Calculated properties

When LiIr(SO4)2 [C2/m] is calculated with r²SCAN, the formation energy is -1.38 eV/atom.